Within PET-OMat-S (machine-learned potential), Ag incorporated on the Mg sublattice ($\mathrm{Ag_{Mg}}$) in Fe$_4$TiMg in F$\bar{4}$3m (1/4 substitution) is found to have a substitutional energy of 0.7 eV.